Simulation summary

[r²SCAN] MoFeNiRh in I-4m2: mean imaginary part of the interband dielectric function from 800 to 2500 nm = 49
[r²SCAN] Sc6RuSn2 in P-62m: mean imaginary part of the interband dielectric function from 800 to 2500 nm = 34
[r²SCAN] Nb3ZnC2 in P63/mmc: mean imaginary part of the interband dielectric function from 800 to 2500 nm = 37
[r²SCAN] LaRuIn in C2/m: mean imaginary part of the interband dielectric function from 800 to 2500 nm = 36
[r²SCAN] EuRh2Ge2 in I4/mmm: mean imaginary part of the interband dielectric function from 800 to 2500 nm = 30
[r²SCAN] Ti3CuZn2 in P4/mmm: mean imaginary part of the interband dielectric function from 800 to 2500 nm = 28
[r²SCAN] HfZrS in C2/m: mean imaginary part of the interband dielectric function from 800 to 2500 nm = 28
[r²SCAN] NbFe4Si2 in P42/mnm: mean imaginary part of the interband dielectric function from 800 to 2500 nm = 39
[r²SCAN] SnTa3S8 in P63mc: mean imaginary part of the interband dielectric function from 800 to 2500 nm = 14
[r²SCAN] VCr4Al in P4/mmm: mean imaginary part of the interband dielectric function from 800 to 2500 nm = 15
[r²SCAN] Ta3VIr4 in P2/m: mean imaginary part of the interband dielectric function from 800 to 2500 nm = 31
[r²SCAN] PdPt8B5 in C2/m: mean imaginary part of the interband dielectric function from 800 to 2500 nm = 41
[r²SCAN] Mn2CoNi2PtAl2 in P-4m2: mean imaginary part of the interband dielectric function from 800 to 2500 nm = 14
[r²SCAN] SrCaCuGe2Si in Fmmm: mean imaginary part of the interband dielectric function from 800 to 2500 nm = 13
[r²SCAN] ordered Hf0.5Zr0.5Al3 in I4mm: mean imaginary part of the interband dielectric function from 800 to 2500 nm = 24
[r²SCAN] SmZnSn in P63/mmc: mean imaginary part of the interband dielectric function from 800 to 2500 nm = 19
[r²SCAN] CaMg5Sn6 in C2/m: mean imaginary part of the interband dielectric function from 800 to 2500 nm = 36
[r²SCAN] Th3Au2Si4 in C2/m: mean imaginary part of the interband dielectric function from 800 to 2500 nm = 39
[r²SCAN] MgPdAu in Cm: mean imaginary part of the interband dielectric function from 800 to 2500 nm = 29
[r²SCAN] Rh3Ge2 in Cmcm: mean imaginary part of the interband dielectric function from 800 to 2500 nm = 35
[r²SCAN] CaPd4Au8 in I4/mmm: mean imaginary part of the interband dielectric function from 800 to 2500 nm = 38
[r²SCAN] PdSiSb in P21/c: mean imaginary part of the interband dielectric function from 800 to 2500 nm = 26
[r²SCAN] La3ZnAl3Ge2 in P-62m: mean imaginary part of the interband dielectric function from 800 to 2500 nm = 33
[r²SCAN] MgTi5Ir6 in Immm: mean imaginary part of the interband dielectric function from 800 to 2500 nm = 20